Simulation summary

1. monoclinic ZrHf2GeO8 (space group Pm): DFT (PBEsol) directionally averaged hole effective mass (harmonic mean) 2.763 m0
2. Ta2Al3 (space group Cmcm): DFT (r2SCAN) mean atomic volume 16.2 Å3/atom